Calculated properties

LaMg2(111)/InSe(0001) (P-6m2) by r2SCAN+rVV10 with HSE06 band edges (remark: this method failed a lab check: a barrier's change between two metals on one substrate) => φBn 0.56 eV, φBp 0.55 eV
Amm2 KNbO3(100) on R-3m RbHoO2(0001) by r2SCAN+rVV10 => separation work 0.73 J/m², minimum interfacial distance 2.68 Å, interfacial dipole energy 1.50 eV
ThNi2(0001) covered by Mo2C(101) by r2SCAN+rVV10 => separation work 4.41 J/m², minimum interfacial distance 1.89 Å, junction contact potential -0.46 eV
TaB on InAlAs2(110) by r2SCAN with HSE06 band edges (remark: this method failed its lab check) => φBn 0.43 eV, φBp 0.93 eV